Calculations on LuSbO<sub>4</sub> (I4<sub>1</sub>/amd) with PBEsol+U yield a mean atomic volume of 14 Å³ per atom.
Calculations on Pt<sub>2</sub>Ge<sub>3</sub> (P-3m1) with DFT (LDA) yield a density of states within about 0.2 eV of the Fermi energy of 0.470 states/eV per atom.